Computed values

surface-hydroxylated m-HfO2(-111) (2.3 OH_t and 2.3 OH_br per nm²), F atom (bonded to C; one of 5 alike) of intact adsorbed hexafluoroacetylacetone (enol), at a coverage of 0.76/nm² by PBEsol ΔSCF on r2SCAN+rVV10 geometries (remark: not checked against measurements; at best metastable, as a reacted form is lower; a bond of the surface opens) => F 1s binding energy shift relative to F bonded to C in gas-phase hexafluoroacetylacetone (1.34 Å from its heavy neighbor) -1.01 eV
amorphous Al2O3 with 7.2 F per nm², F atom (bonded to 3 Al of the surface) of reacted HF (split into F (on Al) and H (on O)), coverage 0.90 per nm² by PBEsol ΔSCF on r2SCAN+rVV10 geometries (remark: not checked against measurements; one small patch, and a learned potential made the glass; the surface is metastable, as it has a lower form; other products may be lower) => F 1s core-electron binding energy shift (ΔCEBE) relative to F bound to H in an isolated HF molecule -1.13 eV
amorphous SiO2 with 4.1 OH per nm², F atom (bonded to Ta; F-Ta 1.87 Å; one of 4 alike) of intact adsorbed TaF5, coverage 0.69 per nm² by HSE06 ΔSCF on r2SCAN+rVV10 geometries (remark: not checked against measurements; one small patch, and a learned potential made the glass; the surface is metastable, as it has a lower form) => F 1s XPS chemical shift with respect to the F atom of gas-phase TaF5 that is bound to Ta and lies 1.84 Å from its non-hydrogen neighbour -1.99 eV
H/Si(100)-(2×1) (1 ML, one H per dimer atom), F atom (in C5H6F3O2; bonded to C; one of 3 alike) of reacted trifluoroacetylacetone (enol) (turned into C5H6F3O2 (with H from the slab, on Si)), at a coverage of 0.85/nm² by HSE06 ΔSCF on r2SCAN+rVV10 geometries (remark: not checked against measurements; other products may be lower) => core-level F 1s binding-energy shift (relative to F bonded to C in gaseous Htfac) -1.72 eV